formula & system & functional & remark & molecular adsorption energy (negative if bound) [eV] \\
\hline
bare W(110) surface & (1,3-cyclohexadiene)(p-cymene)ruthenium adsorbed, surface cell area 1.13 nm² & RPBE//r2SCAN+rVV10 & not checked against measurements; crowded by its periodic images; the adsorbed molecule has a nearly broken bond & -0.54 \\
hydroxylated m-ZrO₂(1̄11) slab carrying 4.5 bridging OH per nm² & tricarbonyl(trimethylenemethane)ruthenium adsorbed on a full inhibitor layer of acetic acid (bound by AcOH + OH* → C2H3O2* + H2O; 4.5 per nm²), less one molecule per cell,, surface cell area 1.33 nm² & r2SCAN+rVV10 & not checked against measurements & -0.91 \\
bare Co(0001) & tricarbonyl(trimethylenemethane)ruthenium adsorbed on a full inhibitor layer of 3-hexyne (bound by hexyne → C6H9* + ½ H2; 3.4 per nm²), 1.47 nm² cell & optB88-vdW//r2SCAN+rVV10 & not checked against measurements & -0.62 \\
clean (100)-oriented TiN surface & RuO4 adsorbed on a full inhibitor layer of 1,3-dimethylimidazol-2-ylidene (bound by IMe → C5H7N2* + ½ H2; 3.4 per nm²), less one molecule per cell,, surface cell area 1.78 nm² & optB88-vdW//r2SCAN+rVV10 & not checked against measurements; its electronic state is in doubt & -6.66 \\
β-Si3N4(0001) with 6.0 OH and 6.0 NH per nm² & (2,4-dimethylpentadienyl)(ethylcyclopentadienyl)ruthenium adsorbed, 1.50 nm² cell & r2SCAN+rVV10 & not checked against measurements; the slab has a lower form & -1.01 \\
amorphous Al₂O₃ surface with an OH density of 7.2 nm⁻² & H2 adsorbed on a full inhibitor layer of trichloro(propyl)silane (bound by Si(nPr)Cl3 + H* → SiC3H7Cl2* + HCl; 2.7 per nm²), surface cell area 1.11 nm² & rev-vdW-DF2//r2SCAN+rVV10 & r2SCAN+rVV10 missed its lab check on layers' densities and losses; one patch of a glass that a learned potential made; the slab has a lower form & -0.12 \\
amorphous SiO2 with 4.1 OH per nm² & TiCl4 adsorbed on a full inhibitor layer of acetic acid (bound by AcOH + OH* → C2H3O2* + H2O; 3.4 per nm²), less one molecule per cell,, 1.45 nm² cell & r2SCAN+rVV10 & not checked against measurements; one patch of a glass that a learned potential made; the slab has a lower form & -0.86 \\
model native oxide of W: a-WO₃, 4.1 OH nm⁻² & tetrakis(dimethylamido)hafnium adsorbed on a full inhibitor layer of (dimethylamino)trimethylsilane (bound by SiMe3(NMe2) + H* → SiC3H9* + C2H7N; 2.7 per nm²), less one molecule per cell,, surface cell area 1.46 nm² & rev-vdW-DF2//r2SCAN+rVV10 & not checked against measurements; one patch of a glass that a learned potential made & -0.65 \\